NH<sub>3</sub> on Ir(111) in the presence of preadsorbed EtCp (1.2 ligands/nm²), 1.61 nm² cell
functional: rev-vdW-DF2
smallest bond length between N of the adsorbate and Ir of the surface: 2.15 Å
longest N–H bond in the adsorbed species: 1.03 Å